First-principles data

Au substituting for Si at the Σ19 (331)[1-10] symmetric tilt grain boundary in diamond-cubic Si, substituting for Si 3.9 Å from the boundary plane, charge 0, one solute atom per 0.97 nm² by r2SCAN meta-GGA (remark: not checked against measurements) -> segregation energy from a substitutional site in bulk Si (negative if bound) -0.38 eV